Relaxed structures from a DFT study of Sn on P's site in InAl3P4 (P-43m)

They can include metastable forms and reference structures, such as a clean host or a free molecule. Learned potentials proposed many of the starting structures, and made any amorphous part.

A periodic cell (Al36In12P47Sn, charge +3), relaxed in r2SCAN:
96
Lattice="5.5794 11.1589 5.5794 5.5794 5.5794 -11.1589 -5.5794 11.1589 -5.5794" pbc="T T T"
Sn 1.875 18.611 -14.7
Al 2.945 16.27 -13.618
P 4.087 12.587 -12.589
P 1.352 15.12 -12.461
Al 2.758 19.518 -11.163
Al 2.781 13.845 -11.066
In -0.032 16.719 -11.084
P 4.109 20.858 -9.759
P 4.08 9.715 -9.728
P 1.424 12.567 -9.652
P -1.487 15.253 -9.687
P 4.106 15.299 -9.732
P 1.449 18.202 -9.717
P 7.026 23.746 -9.692
Al -2.776 11.199 -8.376
Al 0.007 13.966 -8.365
Al 5.595 13.985 -8.388
Al 2.797 16.761 -8.38
Al 5.545 19.535 -8.389
Al 2.774 22.281 -8.388
Al 8.358 22.282 -8.363
Al 5.551 25.023 -8.362
Al 2.735 11.139 -8.332
Al 5.136 8.493 -8.063
P 7.068 9.625 -7.205
P 4.11 12.636 -7.099
P 1.472 15.311 -7.062
P 1.421 9.682 -7.002
P -1.438 12.638 -7.035
P 7.029 15.317 -7.039
P 4.106 18.221 -7.046
P 9.681 18.249 -7.036
P 1.445 20.864 -7.042
P 7.001 20.852 -7.044
P 4.079 23.742 -7.045
P 3.948 6.941 -6.887
Al -2.575 14.182 -5.669
In 10.946 16.554 -5.731
In 0.13 16.909 -5.653
In 0.003 11.194 -5.572
In 5.509 11.2 -5.607
Al 2.794 13.976 -5.608
Al 8.347 13.958 -5.6
In 5.55 16.761 -5.594
Al 8.297 19.52 -5.569
Al 2.815 19.583 -5.579
In 5.564 22.321 -5.587
Al 2.677 8.368 -5.489
P -1.441 9.664 -4.152
P 4.123 9.699 -4.159
P 1.481 12.629 -4.151
P 7.042 12.584 -4.165
P -1.29 15.476 -4.181
P 1.395 6.992 -4.091
P 4.119 15.286 -4.147
P 9.675 15.269 -4.054
P 6.999 18.191 -4.111
P 1.521 18.279 -4.096
P 4.132 20.892 -4.106
Al 0.066 14.025 -2.885
Al 0.022 2.8 -2.8
Al 2.79 5.582 -2.792
Al -0.023 8.312 -2.759
Al 5.58 8.392 -2.806
Al 2.801 11.174 -2.819
Al 5.549 13.925 -2.824
Al 2.794 16.738 -2.804
Al 8.269 16.712 -2.776
Al 5.549 19.528 -2.779
Al 0.001 19.563 -2.804
P -1.583 12.675 -1.66
P 1.452 4.15 -1.455
P 4.114 7.076 -1.497
P 1.451 9.701 -1.515
P 4.111 12.61 -1.476
P 6.994 15.229 -1.461
P 1.457 15.293 -1.462
P -1.449 18.235 -1.457
P 4.108 18.183 -1.454
P 1.504 20.888 -1.427
In 0.02 5.595 0.014
Al 2.807 8.401 -0.019
In 0.039 11.095 -0.008
In 5.583 11.178 -0.019
Al 8.352 13.929 -0.003
Al 2.797 13.955 -0.027
In -0.004 16.746 -0.025
In 5.551 16.707 -0.013
Al 2.772 19.472 0.014
P 1.46 7.081 1.431
P 4.123 9.738 1.447
P 1.42 12.645 1.41
P 7.028 12.614 1.46
P 4.114 15.262 1.462
Al 2.85 5.668 2.71
Al 2.762 11.175 2.759

A periodic cell (Al36In12P47Sn, atomic moments summing to 0.6 μB), relaxed in r2SCAN:
96
Lattice="5.5794 11.1589 5.5794 5.5794 5.5794 -11.1589 -5.5794 11.1589 -5.5794" pbc="T T T"
P 4.11 12.593 -12.626
P 1.443 15.203 -12.565
P 4.096 23.765 -12.638
In -0.008 16.748 -11.2
Al 2.764 19.508 -11.19
Al 2.798 13.906 -11.144
P 4.029 9.756 -9.727
P 1.452 12.614 -9.715
P -1.46 15.285 -9.74
P 4.123 15.275 -9.715
P 1.442 18.188 -9.721
P 7.026 18.195 -9.709
P 4.1 20.851 -9.736
P 7.018 23.757 -9.715
Al 2.732 11.173 -8.365
Al 5.568 13.94 -8.38
Al 0.018 13.966 -8.429
Al 2.78 16.73 -8.392
Al 8.341 16.73 -8.393
Al 5.555 19.523 -8.394
Al 2.77 22.298 -8.388
Al 8.353 22.303 -8.38
Al 5.574 25.083 -8.368
Al 5.359 8.433 -8.309
P 6.991 9.691 -7.058
P -1.41 12.618 -7.138
P 4.099 12.616 -7.053
P 1.449 15.285 -7.054
P 4.102 18.194 -7.06
P 9.651 18.225 -7.081
P 6.997 20.861 -7.056
P 4.093 23.761 -7.057
P 4.013 7.029 -6.992
P 1.419 9.705 -7.038
P 7.02 15.278 -7.042
P 1.435 20.856 -7.048
Al -2.705 14.035 -5.774
In 11.001 16.644 -5.699
Al 2.726 8.382 -5.561
In -0.041 11.171 -5.587
In 5.554 11.163 -5.589
Al 2.771 13.945 -5.593
Al 8.338 13.925 -5.589
In 5.556 16.739 -5.599
In 0.01 16.763 -5.603
Al 2.778 19.526 -5.599
Al 8.321 19.534 -5.59
In 5.566 22.328 -5.591
P -1.447 15.296 -4.167
P 4.113 20.855 -4.151
P 1.441 7.031 -4.128
P -1.405 9.625 -4.135
P 4.105 9.7 -4.136
Sn -4.071 12.648 -4.088
P 1.441 12.608 -4.138
P 7.011 12.603 -4.125
P 4.108 15.277 -4.144
P 9.662 15.253 -4.107
P 1.461 18.198 -4.133
P 7.009 18.188 -4.134
Al 2.794 5.594 -2.845
Al 0.013 8.324 -2.78
Al 5.567 8.366 -2.811
Al 2.768 11.147 -2.803
Al -0.024 13.933 -2.814
Al 5.552 13.94 -2.802
Al 2.773 16.721 -2.803
Al 8.321 16.73 -2.788
Al -0.012 19.515 -2.807
Al 5.558 19.526 -2.8
Al 2.787 22.318 -2.821
Al -2.701 10.974 -2.701
P 1.441 4.176 -1.544
P 4.111 7.04 -1.482
P 1.447 9.692 -1.459
P -1.451 12.592 -1.456
P 4.095 12.61 -1.474
P 1.428 15.272 -1.474
P 6.997 15.268 -1.462
P 4.098 18.186 -1.478
P 1.462 20.852 -1.471
In -0.006 5.557 -0.009
Al 2.782 8.36 -0.01
In 0.006 11.158 0.001
In 5.56 11.16 -0.02
Al 2.766 13.943 -0.017
Al 8.354 13.944 -0.016
In -0.021 16.732 -0.02
In 5.56 16.744 -0.008
Al 2.784 19.507 0.003
P 1.443 7.028 1.442
P 4.116 9.701 1.445
P 7.022 12.608 1.437
P 4.101 15.279 1.43
Al 2.767 5.556 2.76
Al 5.572 13.955 2.755

A periodic cell (Al36In12P47Sn, charge +2, atomic moments summing to 0.5 μB), relaxed in r2SCAN with forces of up to 0.12 eV/Å left:
96
Lattice="5.5794 11.1589 5.5794 5.5794 5.5794 -11.1589 -5.5794 11.1589 -5.5794" pbc="T T T"
Sn 1.607 18.307 -15.128
Al 0.031 13.914 -13.924
P 4.119 23.764 -12.614
P 1.457 15.215 -12.544
In 0.019 16.741 -11.159
Al 2.811 13.913 -11.119
In 5.632 16.71 -11.104
Al 2.792 19.492 -11.149
P 4.02 9.806 -9.755
P 1.431 12.62 -9.7
P 7.043 12.629 -9.691
P -1.457 15.285 -9.725
P 4.132 15.271 -9.684
P 1.458 18.183 -9.695
P 7.05 18.215 -9.681
P 4.113 20.86 -9.719
Al 8.351 11.163 -8.378
Al 0.02 13.984 -8.401
Al 5.587 13.956 -8.351
Al 2.79 16.727 -8.363
Al 8.351 16.736 -8.378
Al 0.011 19.521 -8.364
Al 5.558 19.527 -8.374
Al 2.787 22.299 -8.368
Al 8.37 22.308 -8.365
Al 5.283 8.548 -8.288
Al 2.729 11.205 -8.348
P 7.029 9.652 -7.074
P -1.413 12.596 -7.089
P 9.668 18.271 -7.068
P 4.07 7.014 -7
P 1.442 9.708 -7.037
P 4.121 12.617 -7.039
P 1.461 15.271 -7.017
P 7.042 15.294 -7.016
P 4.107 18.195 -7.039
P 1.449 20.858 -7.03
P 7.004 20.873 -7.05
P 4.108 23.771 -7.046
Al -2.659 14.145 -5.873
In 10.944 16.604 -5.78
Al 2.763 8.395 -5.566
In 0.015 11.168 -5.563
In 5.562 11.164 -5.574
Al 2.798 13.942 -5.564
Al 8.363 13.938 -5.584
In 5.559 16.746 -5.581
In 0.012 16.751 -5.586
Al 2.779 19.522 -5.585
Al 8.301 19.551 -5.579
In 5.561 22.324 -5.583
Al -2.763 8.336 -5.545
P 1.465 7.032 -4.144
P -1.366 9.632 -4.127
P 4.135 9.688 -4.122
P 1.473 12.602 -4.114
P 7.046 12.606 -4.124
P -1.486 15.237 -4.116
P 4.126 15.281 -4.123
P 9.715 15.285 -4.071
P 1.458 18.188 -4.097
P 7.016 18.198 -4.123
P 4.114 20.852 -4.132
Al 2.823 5.625 -2.848
Al 0.053 8.328 -2.767
Al 2.802 11.144 -2.781
Al 0.018 13.908 -2.78
Al 5.566 13.938 -2.794
Al 2.794 16.719 -2.78
Al 8.323 16.747 -2.783
Al -0.007 19.521 -2.782
Al 5.566 19.532 -2.788
Al 2.795 22.326 -2.827
Al -2.608 10.942 -2.636
P 1.423 4.216 -1.552
P -1.457 7.036 -1.462
P 4.118 12.612 -1.458
P 1.443 15.277 -1.46
P 7.02 15.272 -1.465
P 4.116 18.193 -1.465
P 4.123 7.04 -1.447
P 1.479 9.69 -1.439
P -1.4 12.59 -1.399
P 1.507 20.872 -1.429
In 0.012 5.618 0
Al 2.81 8.378 0.02
In 5.58 11.166 -0.008
Al 2.784 13.946 -0.01
Al 8.367 13.951 -0.015
In 0.001 16.73 0.003
In 5.575 16.74 -0.009
P 7.04 12.618 1.446
P 4.111 15.29 1.436
P 4.143 9.719 1.475
P 1.459 18.182 1.459
Al 5.585 13.969 2.734

A periodic cell (Al18In6P23Sn, charge +3), relaxed in HSE06 with forces of up to 0.10 eV/Å left:
48
Lattice="-5.5794 -5.5794 5.5794 -5.5794 5.5794 5.5794 -5.5794 0 -11.1589" pbc="T T T"
P -7.086 -1.471 -9.638
P -7.201 1.379 -6.909
Al -8.122 -2.602 -5.717
In -5.448 0.135 -5.618
Al -8.479 2.769 -5.526
P -6.879 -1.317 -4.191
P -9.743 1.421 -4.118
Sn -9.306 -3.689 -3.575
Al -8.305 0.042 -2.863
Al -2.777 -0.012 -2.786
Al -5.523 2.723 -2.807
Al -11.158 2.751 -2.826
Al -11.604 -2.677 -2.543
P -7.168 -4.076 -1.669
P -9.668 -1.523 -1.615
P -4.117 -1.472 -1.479
P -12.607 1.437 -1.529
P -7.015 1.453 -1.473
P -15.27 -1.414 -1.44
P -9.754 4.016 -1.378
In -11.168 0.022 -0.062
Al -8.359 -2.757 -0.016
In -5.559 -0.001 -0.029
Al -8.349 2.705 0.032
P -12.53 -1.548 1.363
P -7.021 -1.443 1.412
P -9.694 1.378 1.431
P -4.156 1.474 1.447
P -7.062 4.119 1.441
P -9.595 -4.087 1.45
Al -11.099 2.823 2.681
Al -5.6 -2.769 2.767
Al -8.34 -0.017 2.779
Al -2.88 0.006 2.779
Al -5.595 2.8 2.789
Al -13.593 -0.54 3.134
P -7.064 -4.059 4.124
P -9.715 -1.452 4.074
P -4.147 -1.47 4.123
P -7.037 1.457 4.111
In -5.819 5.42 5.439
Al -8.373 2.783 5.55
Al -8.439 -2.774 5.583
In -11.138 -0.071 5.586
In -5.589 -0.001 5.558
P -7.11 -1.412 7.002
P -9.77 1.496 6.982
Al -8.444 0.053 8.321

A periodic cell (Al18In6P23Sn, charge +2, net moment 1 μB), relaxed in HSE06:
48
Lattice="-5.5794 -5.5794 5.5794 -5.5794 5.5794 5.5794 -5.5794 0 -11.1589" pbc="T T T"
P -7.07 -1.469 -9.628
P -7.146 1.416 -6.944
Al -8.138 -2.66 -5.816
In -5.524 0.053 -5.588
Al -8.41 2.775 -5.518
P -6.987 -1.426 -4.148
P -9.705 1.42 -4.128
Sn -9.524 -3.904 -3.926
Al -8.355 -0.001 -2.808
Al -2.787 -0.015 -2.799
Al -5.537 2.734 -2.779
Al -11.096 2.771 -2.827
Al -11.473 -2.688 -2.633
P -7.05 -4.096 -1.496
P -9.707 -1.489 -1.509
P -4.114 -1.452 -1.455
P -12.521 1.424 -1.547
P -7.03 1.441 -1.461
P -15.231 -1.427 -1.445
P -9.71 4.068 -1.4
Al -8.376 -2.778 -0.004
In -11.121 0.015 -0.005
In -5.58 -0.005 -0.008
Al -8.341 2.742 0.033
P -12.515 -1.532 1.408
P -7.049 -1.441 1.439
P -4.15 1.479 1.442
P -9.653 -4.121 1.454
P -9.69 1.439 1.47
P -7.028 4.126 1.457
Al -5.592 -2.757 2.755
Al -8.359 0.001 2.798
Al -2.849 0.043 2.779
Al -11.125 2.802 2.763
Al -5.588 2.794 2.796
Al -13.704 -0.306 2.975
P -7.067 -4.051 4.109
P -9.713 -1.449 4.104
P -4.143 -1.437 4.093
P -7.029 1.46 4.132
In -5.873 5.346 5.346
Al -8.424 -2.757 5.588
In -11.155 -0.02 5.574
In -5.584 -0.003 5.578
Al -8.378 2.782 5.569
P -7.117 -1.395 7.014
P -9.75 1.488 7.011
Al -8.406 0.071 8.333

A periodic cell (Al18In6P23Sn, charge +1), relaxed in HSE06 with forces of up to 0.10 eV/Å left:
48
Lattice="-5.5794 -5.5794 5.5794 -5.5794 5.5794 5.5794 -5.5794 0 -11.1589" pbc="T T T"
P -7.083 -1.472 -9.627
P -7.122 1.449 -6.979
Al -8.242 -2.641 -5.785
In -5.528 0.049 -5.607
Al -8.387 2.778 -5.52
P -6.997 -1.412 -4.166
P -9.71 1.432 -4.129
Sn -9.565 -3.986 -3.999
Al -5.585 -2.78 -2.813
Al -8.357 -0.003 -2.811
Al -2.795 -0.006 -2.811
Al -5.543 2.737 -2.789
Al -11.104 2.774 -2.8
Al -11.442 -2.686 -2.731
P -7.045 -4.126 -1.486
P -9.724 -1.482 -1.521
P -4.123 -1.45 -1.466
P -7.034 1.444 -1.457
P -12.55 1.457 -1.516
P -15.235 -1.421 -1.434
P -9.699 4.048 -1.381
Al -8.372 -2.782 -0.036
In -11.146 0.004 -0.008
In -5.584 -0.003 -0.011
Al -8.356 2.739 0.043
P -9.656 -4.112 1.439
P -12.522 -1.533 1.43
P -7.066 -1.434 1.431
P -4.154 1.498 1.427
P -9.713 1.439 1.475
P -7.029 4.127 1.461
Al -5.599 -2.737 2.752
Al -8.377 0.006 2.795
Al -2.842 0.074 2.766
Al -5.59 2.806 2.799
Al -13.835 -0.242 2.878
P -7.072 -4.045 4.107
P -9.726 -1.442 4.105
P -4.155 -1.382 4.052
P -7.047 1.476 4.125
In -5.882 5.351 5.36
Al -8.426 -2.734 5.581
In -11.174 0.001 5.567
In -5.592 0.012 5.571
Al -8.398 2.786 5.576
P -7.148 -1.351 7.008
P -9.764 1.486 7.022
Al -8.411 0.098 8.357

A periodic cell (Al18In6P23Sn, charge -1), relaxed in HSE06 with forces of up to 0.26 eV/Å left:
48
Lattice="-5.5794 -5.5794 5.5794 -5.5794 5.5794 5.5794 -5.5794 0 -11.1589" pbc="T T T"
P -7.08 1.466 -7.012
Al -8.285 -2.683 -5.687
In -11.145 -0.017 -5.574
In -5.547 0.034 -5.623
Al -8.39 2.787 -5.569
Sn -9.678 -4.098 -4.101
P -6.985 -1.397 -4.144
P -9.702 1.451 -4.128
Al -5.594 -2.783 -2.789
Al -8.371 -0.003 -2.795
Al -2.793 -0.011 -2.817
Al -11.146 2.786 -2.816
Al -5.547 2.751 -2.799
Al -11.262 -2.682 -2.708
P -4.12 -1.464 -1.465
P -7.03 1.445 -1.458
P -12.575 1.464 -1.491
P -6.996 -4.135 -1.413
P -9.719 -1.396 -1.407
P -9.692 4.056 -1.411
Al -8.366 -2.777 -0.012
In -11.178 0.037 0.044
In -5.573 -0.013 -0.017
Al -8.371 2.745 0.029
P -9.676 -4.131 1.431
P -7.037 -1.441 1.448
P -4.122 1.458 1.407
P -12.569 -1.514 1.463
P -9.704 1.451 1.501
P -7.031 4.099 1.454
Al -2.78 0.032 2.738
Al -5.593 -2.777 2.79
Al -8.368 -0.007 2.803
Al -5.571 2.758 2.771
Al -13.861 -0.113 2.88
P -7.072 -4.128 4.076
P -9.703 -1.462 4.123
P -4.118 -1.396 4.056
P -7.03 1.443 4.129
P -4.13 4.08 4.081
In -5.638 5.516 5.504
Al -8.357 -2.785 5.564
In -11.14 -0.012 5.607
Al -8.385 2.767 5.582
P -7.093 -1.396 7.033
P -7.067 4.088 7.018
P -9.725 1.465 7.05
Al -8.4 0.032 8.385

A periodic cell (Al18In6P23Sn, net moment 1 μB), relaxed in HSE06 with forces of up to 0.11 eV/Å left:
48
Lattice="-5.5794 -5.5794 5.5794 -5.5794 5.5794 5.5794 -5.5794 0 -11.1589" pbc="T T T"
P -7.06 -1.48 -9.665
P -7.101 1.45 -6.99
Al -8.268 -2.678 -5.75
In -11.151 -0.007 -5.576
In -5.535 0.037 -5.605
Al -8.377 2.784 -5.538
P -6.998 -1.418 -4.162
Sn -9.638 -4.076 -4.073
P -9.692 1.436 -4.128
Al -5.593 -2.784 -2.796
Al -8.359 -0.013 -2.8
Al -2.785 -0.014 -2.806
Al -5.536 2.737 -2.795
Al -11.107 2.777 -2.807
Al -11.355 -2.697 -2.719
P -15.252 -1.461 -1.46
P -4.119 -1.463 -1.465
P -9.724 -1.448 -1.465
P -7.028 1.442 -1.459
P -12.549 1.459 -1.507
P -7.01 -4.143 -1.441
P -9.689 4.052 -1.388
Al -8.362 -2.783 -0.029
In -11.149 0.018 0.018
In -5.576 -0.012 -0.013
Al -8.36 2.733 0.038
P -9.651 -4.126 1.437
P -7.048 -1.443 1.442
P -4.143 1.483 1.421
P -12.534 -1.523 1.453
P -9.706 1.445 1.498
P -7.028 4.109 1.456
Al -2.81 0.055 2.749
Al -5.589 -2.758 2.77
Al -8.366 -0.002 2.802
Al -5.578 2.79 2.793
Al -13.84 -0.179 2.885
P -4.131 -1.387 4.05
P -7.072 -4.08 4.089
P -9.711 -1.454 4.114
P -7.03 1.457 4.131
In -5.743 5.46 5.449
Al -8.392 -2.76 5.574
In -11.143 -0.007 5.597
Al -8.375 2.785 5.579
P -7.118 -1.38 7.023
P -9.726 1.482 7.038
Al -8.396 0.063 8.374

A periodic cell (Al18In6P23Sn, charge +5), relaxed in HSE06 with forces of up to 0.11 eV/Å left:
48
Lattice="-5.5794 -5.5794 5.5794 -5.5794 5.5794 5.5794 -5.5794 0 -11.1589" pbc="T T T"
P -7.065 -1.464 -9.665
P -7.146 1.373 -7.001
Al -8.028 -2.423 -6.101
In -5.479 0.092 -5.662
Al -8.459 2.747 -5.568
P -9.729 1.407 -4.156
P -7.053 -1.501 -4.132
Sn -8.886 -3.302 -3.318
Al -11.137 2.751 -2.885
Al -2.774 -0.041 -2.772
Al -8.378 0.074 -2.808
Al -5.553 2.71 -2.778
Al -11.694 -2.429 -2.449
P -12.581 1.393 -1.572
P -7.082 -4.122 -1.512
P -15.243 -1.457 -1.488
P -9.711 -1.506 -1.492
P -4.124 -1.467 -1.464
P -7.035 1.427 -1.462
P -9.766 4.007 -1.406
In -5.593 -0.038 -0.024
Al -8.341 2.716 0.027
Al -8.395 -2.827 0.09
In -11.242 0.096 0.086
P -12.558 -1.579 1.382
P -7.055 -1.464 1.425
P -4.189 1.469 1.403
P -7.069 4.104 1.449
P -9.692 -4.183 1.496
P -9.655 1.394 1.453
Al -5.626 -2.804 2.731
Al -2.882 0.035 2.683
Al -8.339 -0.039 2.801
Al -11.045 2.755 2.765
Al -5.6 2.773 2.769
Al -13.568 -0.525 3.157
P -4.213 -1.401 4.036
P -7.06 -4.078 4.107
P -9.712 -1.481 4.066
P -7.049 1.459 4.095
In -5.823 5.349 5.336
In -5.616 0.029 5.546
Al -8.365 2.781 5.538
Al -8.444 -2.816 5.556
In -11.058 -0.147 5.663
P -7.134 -1.396 6.952
P -9.754 1.511 6.974
Al -8.475 0.048 8.281

A periodic cell (Al18In6P23Sn, charge +4, net moment 1 μB), relaxed in HSE06 with forces of up to 0.11 eV/Å left:
48
Lattice="-5.5794 -5.5794 5.5794 -5.5794 5.5794 5.5794 -5.5794 0 -11.1589" pbc="T T T"
P -7.073 -1.464 -9.654
P -7.161 1.382 -6.959
Al -8.11 -2.539 -5.868
In -5.491 0.092 -5.617
Al -8.467 2.754 -5.549
P -6.962 -1.396 -4.151
P -9.742 1.419 -4.135
Sn -9.121 -3.529 -3.402
Al -2.779 -0.021 -2.785
Al -8.337 0.065 -2.839
Al -5.531 2.715 -2.796
Al -11.151 2.756 -2.848
Al -11.631 -2.533 -2.49
P -7.133 -4.094 -1.607
P -9.677 -1.495 -1.549
P -4.121 -1.469 -1.478
P -15.248 -1.442 -1.475
P -12.603 1.418 -1.543
P -7.021 1.446 -1.468
P -9.765 4.019 -1.389
Al -8.379 -2.79 0.032
In -5.573 -0.018 -0.032
In -11.202 0.058 0.011
Al -8.347 2.713 0.027
P -12.541 -1.567 1.37
P -7.038 -1.451 1.413
P -9.673 1.389 1.441
P -4.167 1.467 1.425
P -7.066 4.112 1.444
P -9.645 -4.136 1.462
Al -5.614 -2.78 2.746
Al -2.873 0.022 2.737
Al -11.077 2.794 2.714
Al -8.338 -0.026 2.787
Al -5.593 2.783 2.772
Al -13.564 -0.557 3.16
P -7.063 -4.066 4.11
P -9.71 -1.466 4.068
P -4.177 -1.439 4.082
P -7.042 1.462 4.099
In -5.836 5.359 5.352
In -5.6 0.019 5.546
Al -8.369 2.786 5.54
Al -8.437 -2.795 5.572
In -11.093 -0.113 5.628
P -7.115 -1.399 6.975
P -9.762 1.509 6.975
Al -8.457 0.054 8.297

A periodic cell (Al18In6P23Sn, charge +1, net moment 2 μB), relaxed in HSE06:
48
Lattice="-5.5794 -5.5794 5.5794 -5.5794 5.5794 5.5794 -5.5794 0 -11.1589" pbc="T T T"
P -7.128 1.431 -6.962
Al -8.151 -2.688 -5.778
In -11.161 -0.009 -5.573
In -5.545 0.041 -5.59
Al -8.412 2.784 -5.542
Sn -9.685 -4.033 -4.085
P -6.996 -1.43 -4.138
P -9.704 1.432 -4.128
Al -8.371 -0.006 -2.799
Al -2.793 -0.015 -2.803
Al -5.543 2.746 -2.784
Al -11.111 2.787 -2.834
Al -11.395 -2.686 -2.641
P -4.119 -1.452 -1.453
P -9.72 -1.449 -1.459
P -12.521 1.428 -1.538
P -7.035 1.444 -1.465
P -7.014 -4.1 -1.45
P -9.702 4.098 -1.43
Al -8.379 -2.775 -0.004
In -11.123 0.029 0.018
In -5.583 -0.005 -0.009
Al -8.349 2.761 0.018
P -9.668 -4.126 1.448
P -12.536 -1.518 1.42
P -7.043 -1.446 1.446
P -4.137 1.464 1.433
P -1.492 -1.477 1.488
P -9.684 1.459 1.48
P -7.029 4.121 1.455
Al -5.594 -2.769 2.777
Al -8.357 0.001 2.798
Al -2.824 0.028 2.771
Al -11.134 2.803 2.777
Al -5.586 2.775 2.782
Al -13.721 -0.21 2.941
P -7.074 -4.087 4.095
P -9.705 -1.453 4.112
P -4.13 -1.441 4.103
P -7.029 1.454 4.135
In -5.752 5.442 5.432
Al -8.397 -2.772 5.58
In -11.143 -0.015 5.59
Al -8.382 2.778 5.574
P -7.107 -1.402 7.029
P -9.737 1.483 7.032
Al -8.409 0.05 8.354
P -9.686 -1.463 9.685

A periodic cell (Al18In6P23Sn, charge +3, net moment 2 μB), relaxed in HSE06:
48
Lattice="-5.5794 -5.5794 5.5794 -5.5794 5.5794 5.5794 -5.5794 0 -11.1589" pbc="T T T"
P -7.059 -1.468 -9.65
P -7.1 1.41 -6.991
Al -8.133 -2.533 -5.897
In -5.523 0.045 -5.591
Al -8.404 2.757 -5.548
P -7.02 -1.446 -4.122
P -9.711 1.428 -4.136
Sn -9.315 -3.806 -3.719
Al -8.365 0.032 -2.802
Al -2.78 -0.023 -2.789
Al -5.535 2.724 -2.772
Al -11.125 2.757 -2.83
Al -11.501 -2.538 -2.564
P -7.09 -4.103 -1.523
P -15.224 -1.454 -1.471
P -9.689 -1.466 -1.476
P -4.121 -1.458 -1.464
P -12.578 1.421 -1.525
P -7.03 1.44 -1.457
P -9.742 4.022 -1.376
Al -8.382 -2.8 0.025
In -11.159 0.039 0.025
In -5.584 -0.019 -0.015
Al -8.339 2.725 0.045
P -12.522 -1.557 1.401
P -7.053 -1.451 1.434
P -4.156 1.472 1.423
P -9.667 -4.145 1.468
P -9.683 1.423 1.475
P -7.038 4.124 1.453
Al -5.604 -2.775 2.74
Al -2.839 0.049 2.736
Al -8.355 -0.016 2.801
Al -11.113 2.781 2.765
Al -5.589 2.785 2.776
Al -13.695 -0.407 3.028
P -7.05 -4.067 4.116
P -9.711 -1.458 4.099
P -4.175 -1.4 4.054
P -7.04 1.468 4.111
In -5.825 5.341 5.34
Al -8.423 -2.778 5.577
In -11.15 -0.046 5.576
In -5.593 0.029 5.561
Al -8.379 2.783 5.555
P -7.113 -1.384 6.985
P -9.758 1.488 6.989
Al -8.434 0.063 8.314

A periodic cell (Al18In6P23Sn, charge +2, net moment 3 μB), relaxed in HSE06:
48
Lattice="-5.5794 -5.5794 5.5794 -5.5794 5.5794 5.5794 -5.5794 0 -11.1589" pbc="T T T"
P -7.097 1.428 -7.001
Al -8.157 -2.539 -5.861
In -5.554 0.038 -5.577
Al -8.414 2.782 -5.562
Sn -9.643 -4.05 -4.055
P -7.032 -1.439 -4.119
P -9.72 1.45 -4.138
Al -8.384 0.03 -2.806
Al -2.799 -0.014 -2.809
Al -11.144 2.785 -2.835
Al -5.561 2.755 -2.781
Al -11.449 -2.541 -2.571
P -7.033 -4.105 -1.455
P -9.698 -1.44 -1.456
P -4.133 -1.448 -1.47
P -12.581 1.436 -1.509
P -7.045 1.451 -1.467
P -9.742 4.071 -1.407
Al -8.383 -2.794 0.013
In -11.147 0.041 0.025
In -5.596 -0.01 -0.022
Al -8.356 2.753 0.023
P -12.564 -1.507 1.413
P -7.059 -1.442 1.435
P -4.158 1.474 1.412
P -7.044 4.126 1.445
P -9.691 -4.125 1.457
P -1.494 -1.467 1.472
P -9.692 1.451 1.474
Al -5.614 -2.777 2.746
Al -2.83 0.05 2.725
Al -8.37 -0.006 2.796
Al -11.139 2.787 2.777
Al -5.604 2.779 2.765
Al -13.721 -0.268 3.015
P -7.073 -4.088 4.089
P -9.719 -1.449 4.106
P -4.176 -1.394 4.052
P -7.051 1.467 4.114
In -5.743 5.44 5.411
Al -8.415 -2.782 5.559
In -11.148 -0.018 5.59
In -5.597 0.032 5.564
Al -8.395 2.789 5.554
P -7.109 -1.392 6.991
P -9.739 1.487 7.015
Al -8.43 0.053 8.339
P -9.686 -1.471 9.666

A periodic cell (Al18In6P23Sn, charge +3), relaxed in DD-RSH-CAM:
48
Lattice="-5.5794 -5.5794 5.5794 -5.5794 5.5794 5.5794 -5.5794 0 -11.1589" pbc="T T T"
P -7.087 -1.471 -9.637
P -7.209 1.38 -6.908
Al -8.122 -2.604 -5.724
In -5.448 0.138 -5.619
Al -8.482 2.771 -5.525
P -6.884 -1.32 -4.191
P -9.741 1.421 -4.116
Sn -9.305 -3.695 -3.573
Al -8.305 0.042 -2.862
Al -2.776 -0.012 -2.784
Al -5.522 2.723 -2.807
Al -11.157 2.752 -2.829
Al -11.609 -2.678 -2.544
P -7.171 -4.077 -1.672
P -9.667 -1.528 -1.62
P -4.114 -1.475 -1.482
P -12.606 1.437 -1.534
P -7.017 1.454 -1.475
P -15.269 -1.413 -1.44
P -9.755 4.012 -1.377
In -11.167 0.021 -0.064
Al -8.359 -2.757 -0.017
In -5.558 -0.001 -0.029
Al -8.35 2.704 0.032
P -12.529 -1.552 1.362
P -7.023 -1.444 1.414
P -9.692 1.379 1.435
P -4.154 1.477 1.449
P -7.064 4.117 1.443
P -9.591 -4.085 1.453
Al -11.1 2.822 2.681
Al -5.602 -2.769 2.768
Al -8.34 -0.018 2.78
Al -2.881 0.007 2.777
Al -5.595 2.802 2.79
Al -13.593 -0.546 3.134
P -7.064 -4.058 4.124
P -9.713 -1.454 4.072
P -4.145 -1.471 4.118
P -7.039 1.459 4.109
In -5.805 5.435 5.454
Al -8.438 -2.774 5.582
In -11.14 -0.069 5.585
In -5.589 -0.001 5.557
Al -8.371 2.784 5.55
P -7.114 -1.411 7.003
P -9.768 1.499 6.984
Al -8.446 0.054 8.321
